rev-vdW-DF2 gives Rh2PdAuNi4Ge4 [I4mm] (+1.6% biaxial strain in the (001) plane) a near-Fermi-level density of states (DOS, window half-width ≈ 0.4 eV) of 0.354 states/eV per atom.